Calculated properties

Calculations on HBr on (131)-oriented C54 TiSi$_{2}$ with a mixed Si/Ti terminating layer (crystal axes chosen so that a < b < c) with rev-vdW-DF2 (remark: some starts fell apart, so it may be short-lived) yield a ΔZPE of adsorption of 0.03 eV, a total net Bader charge summed over the adsorbate atoms of -0.07 e, a ΔΦ$_{ads}$ at an area of 1.11 nm² per adsorbate of -0.30 eV and a highest harmonic vibrational frequency of the adsorbate of 2213 cm⁻¹.
Calculations on the removal of one surface atom as NH3(g) on (0001) face of β-Si$_{3}$N$_{4}$ (6.0 NH$_{2}$ + 6.0 NH per nm²) after adsorption of 4.0 HCl per nm² (1.50 nm² cell) with rev-vdW-DF2//r2SCAN+rVV10 (remark: not checked against measurements; an upper bound) yield an E$_{rem}$, lowest value among the sites found, any ligands sourced from the surface of 0.56 eV.
Calculations on β-Ga2O3 (C2/m) with Zr on 2.5% of the Ga sites (9.5×10²⁰ cm⁻³) (periodic array of neutral dopants, site beside 6 O, at the undoped r2SCAN lattice, no spin-orbit coupling) with TASK on r2SCAN geometries (remark: the same calculation in HSE06 missed its lab check) yield a calculated Δ(E$_{C}$ − E$_{V}$) on doping for the host-like band edges of 0.056 eV.
With PBE0-D3(BJ)//ωB97X-D3(BJ), we obtain for the gas-phase dissociative electron attachment e⁻ + InCl(OMe) → InCl + OCH3⁻ (remark: not checked against measurements) a 0 K thermochemical limit for the reaction of -0.42 eV.
Calculations on the gas-phase reaction RuCl3 + H2 → RuHCl2 + HCl with transition-state theory on ωB97M-V//PBE0-D3(BJ) (remark: not checked against measurements; unsure, as CCSD(T) disagrees; oxidative addition wasn't searched) yield a log10 of the reaction frequency per molecule (s⁻¹) in 100 Pa of co-reactant at 200 °C of -3.3, a log10 of the reaction frequency per molecule (s⁻¹) in 100 Pa of co-reactant at 300 °C of -2.0 and a log10 of the reaction frequency per molecule (s⁻¹) in 100 Pa of co-reactant at 400 °C of -1.1.
Calculations on one NH3 molecule in hydrogenated amorphous SiCN with 21 atomic percent hydrogen (simulated as Si$_{46}$N$_{32}$C$_{26}$H$_{28}$) (at one cell's bottleneck, in a ring of 9 Si, 4 C and 5 N atoms, centred 1.39 Å from the nearest atom of the undisturbed glass, closest contact H to H 1.69 Å) with r2SCAN+rVV10 (remark: not checked against measurements; the glass is a bond-switching model; for the intact gas, which may also react with the glass) yield a percolation barrier for permeation through the glass, measured from the free gas of 1.86 eV, an energy barrier for diffusion along the easiest path through the glass (highest point minus lowest-energy site) of 2.45 eV and a zero-point energy correction to the permeation barrier of 0.15 eV.
Calculations on the gas-phase reaction S(OH) → S + OH with a collision-limit estimate on ωB97M-V//PBE0-D3(BJ) (remark: not checked against measurements) yield a maximum possible log10 k∞ at 200 °C, k∞ in s⁻¹ of -20.4, a maximum possible log10 k∞ at 300 °C, k∞ in s⁻¹ of -14.0 and a maximum possible log10 k∞ at 400 °C, k∞ in s⁻¹ of -9.5.
With r2SCAN + Landauer transport, we obtain for the asymmetric 90° grain boundary (-2 -2 1)/(1 2 -2) in C49 ZrSi2 (remark: this method missed its lab check on pure metals' clean boundaries; nearly the same lattice carries on across it, as at a twin) a resistance–area product (RA) of 2.91 fΩ m², an average electron reflection coefficient, incident from the (-2 -2 1) grain of 46.9 %, an average electron reflection coefficient, incident from the (1 2 -2) grain of 52.4 % and a Landauer conductance per unit area of 0.1705 ×10¹⁵ S/m².
Calculations on the band of the P-H stretch of PH2 bonded to Si (2 modes per cell) at the reacting site after the step PH3(g) → PH2* + H* (at the two atoms of one dimer (bare Si and bare Ge)) on Si(001)-2×1 surface without adsorbates (2.4 nm² cell) with r2SCAN+rVV10 (remark: the product may have lower forms) yield an intensity-weighted mean harmonic frequency of 2350 cm⁻¹, an anharmonic wavenumber ν̃_anh (Morse approximation) of 2257 cm⁻¹ and a ν̃_harm with H replaced by ²H of 1688 cm⁻¹.
With PBE0-D3(BJ), we obtain for gaseous B(CH2tBu)Cl2 an interatomic distance between the central boron atom and the carbon atom of the ligand of 1.558 Å, an interatomic distance between the central boron atom and the chlorine atom of the ligand of 1.753 Å, an IAO net atomic charge on the central boron atom of 0.23 e and a net atomic charge of the central boron atom by Bader partitioning of 2.02 e.
With ωB97M-V/SMD//B3LYP-D4 with no outer waters, we obtain for [Ge(C$_{3}$H$_{4}$O$_{3}$)(OH)$_{2}$(H$_{2}$O)] in aqueous solution (trigonal bipyramidal, singlet, ligand bound by 1 alcohol O and 1 carboxyl O; ligand, in any protonation state: L-lactate) an E(HOMO) of -10.281 eV, a LUMO energy (may be a diffuse state) of 0.553 eV, a solvation energy from a continuum solvent model of -130.6 kJ mol⁻¹ and a μ of 11.85 D.
With RPBE//r2SCAN+rVV10, we obtain for the reaction Ge2H6(g) → Ge2H5* + H* (dissociative adsorption; Ge2H5 goes to the Ge atom and H to the Si atom) at neighbouring atoms of two dimers in one row (bare Si and bare Ge) on clean Si(001)-2×1 (2.36 nm² cell) (remark: not checked against measurements) a reactant adsorption energy (negative if bound) of 0.08 eV and an overall reaction energy, from the separated reactants to the product of -1.23 eV.
With HSE06-D3(BJ)//r2SCAN+rVV10, we obtain for a neutral Sb atom on As's site in clean GaAs(001)-c(4×4)β (1.28 nm² cell) (remark: r2SCAN+rVV10 missed its lab check) a segregation energy from the eighth atomic layer to the top atomic layer (negative if favourable) of -0.77 eV, a segregation energy from the eighth atomic layer to the second atomic layer (a fourfold site next to two anions) (negative if favourable) of -0.35 eV, a segregation energy from the eighth atomic layer to the second atomic layer (a threefold site next to one anion) (negative if favourable) of -0.47 eV, a segregation energy from the eighth atomic layer to the fourth atomic layer (negative if favourable) of -0.19 eV and a segregation energy from the eighth atomic layer to the sixth atomic layer (negative if favourable) of 0.04 eV.
Calculations on the gas-phase electron-impact dissociative ionization e + PH$_{3}$ → PH$_{2}$⁺ + H + 2e with ωB97M-V//ωB97X-D3(BJ) (remark: not checked against measurements) yield a 0 K thermochemical limit for the reaction of 13.18 eV.
With r2SCAN meta-GGA, we obtain for substitutional N at the O site in a-InGaZnO with In:Ga:Zn = 2:3:1 (at an O site originally bonded to Ga at 1.86 Å, Ga at 2.06 Å, In at 2.20 Å, In at 2.23 Å) (remark: a learned potential made the glass; not checked against measurements, and a related check on crystals missed; a single hole may be bound too weakly; one site in one model) a transition level ε(0/+1) measured down from the CBM of 0.79 eV, a transition level ε(-1/0) measured down from the CBM of 1.16 eV, a transition level ε(0/+1) measured from the VBM of 0.91 eV and a transition level ε(-1/0) measured from the VBM of 0.54 eV.
Calculations on gaseous SnF3 (name: tin trifluoride) with ωB97X-D3(BJ) yield a harmonic wavenumber of normal mode 1 of 6 in order of increasing frequency of 153 cm⁻¹, a harmonic wavenumber of normal mode 2 of 6 in order of increasing frequency of 155 cm⁻¹, a harmonic wavenumber of normal mode 3 of 6 in order of increasing frequency of 187 cm⁻¹, a harmonic wavenumber of normal mode 4 of 6 in order of increasing frequency of 624 cm⁻¹, a harmonic wavenumber of normal mode 5 of 6 in order of increasing frequency of 633 cm⁻¹ and a harmonic wavenumber of normal mode 6 of 6 in order of increasing frequency of 633 cm⁻¹.
With transition-state theory on rev-vdW-DF2//r2SCAN+rVV10 (no better than guessing on published processes), we obtain for the initial uptake of tricarbonyl(trimethylenemethane)ruthenium after the inhibitor butylphosphonic acid (100 Pa; a layer with a one-molecule gap in each cell wherever it stays) on clean (110) surface of molybdenum in comparison with amorphous SiO$_{2}$ bearing 4.1 OH per square nanometer (precursor at 10 Pa) (remark: this method missed its lab check on sticking probabilities; first steps on ideal surfaces, not a film's selectivity; one patch of a glass that a learned potential made; the reference surface relaxed to a lower form; the slab has a lower form; this approach missed its lab check on selectivity; uptake on Mo(110) may be too low; uptake on SiO2 may be too high) a log10 uptake rate on Mo(110) minus log10 uptake rate on SiO$_{2}$ at 150 °C of -46.8 and a log10 uptake rate on Mo(110) minus log10 uptake rate on SiO$_{2}$ at 250 °C of -38.1.
With rev-vdW-DF2, we obtain for cleavage of CH$_{3}$NH* into CH$_{3}$* and NH* on δ-Ni$_{2}$Si(100) terminated by Ni (axis convention b < a < c) (remark: not checked against measurements) a ΔE$_{rxn}$ (species adsorbed separately) of 0.31 eV.
With r2SCAN meta-GGA, we obtain for NiAl (nickel monoaluminide) in No. 221 (in tension along [111], other stresses relaxed) (remark: past the first instability in r2SCAN) a d(Ni–Al) of the most stretched bond at tensile strain ε = 30% of 3.220 Å.
With r2SCAN-D4/SMD//B3LYP-D4, we obtain for water attack on cluster-modeled SiGe (GeH(GeH$_{3}$)(SiH$_{3}$)-SiH$_{3}$) with Ge-Si bond rupture in aqueous solution (3 further explicit waters, in pure water, direct path with no adduct) (remark: this method missed its lab check; ωB97M-V's barriers for Ge and SiGe are far above those from measured etch rates) an effective activation Gibbs energy at 25 °C (maximum rise above the lowest preceding minimum, reactants included) of 200.6 kJ mol⁻¹ and a lg(k/s⁻¹) per bond from Eyring theory in pure H2O at 25 °C of -22.3.
With harmonic transition-state theory on RPBE//rev-vdW-DF2, we obtain for *Ti(NH$_{3}$)Br → *Ti(NH$_{2}$)Br + *H on the N/Ti-terminated TiN(100) facet a log10 of the forward rate constant in s⁻¹ at 200 °C of 6.0, a log10 of the forward rate constant in s⁻¹ at 300 °C of 7.0, a log10 of the forward rate constant in s⁻¹ at 400 °C of 7.7 and a 300 °C reverse rate constant per site at unit coverages, log10(k/s⁻¹) of 0.9.
With DD-PBE0, we obtain for oxygen vacancy in amorphous In–Ga–Zn–O (In:Ga:Zn = 1:1:2) (162-atom sample no. 3, Fermi level at the conduction band minimum, against ½O2) (remark: a learned potential made the glass; not checked against measurements) a formation energy E^f[X^q] of the lowest-energy site, q = +2 of 2.81 eV and a formation energy E^f[X^q] of the lowest-energy site, q = 0 of 2.51 eV.
Calculations on Li on In's site in ZnInGaO4 in R3m with r2SCAN meta-GGA (remark: this charge state isn't settled) yield a Q$_{Bader}$(Li), q = +1 of 0.89 e and a Q$_{Bader}$(Li), q = -2 of 0.91 e.
Calculations on Ge–Ge scission by H$_{3}$PO$_{4}$ in aqueous media (germanium modeled as the GeH$_{2}$(GeH$_{3}$)–GeH$_{3}$ cluster) (3 further explicit waters, etchant at 1 mol/L, direct path with no adduct) with ωB97M-V/C-PCM//B3LYP-D4 (remark: this method missed its lab check; in ωB97M-V/SMD it lies below a neighboring minimum, so is no barrier from that side) yield a Gibbs energy ΔG of transition state 2 (transfer of hydrogen) relative to the infinitely separated reactants at 25 °C of 158.1 kJ mol⁻¹.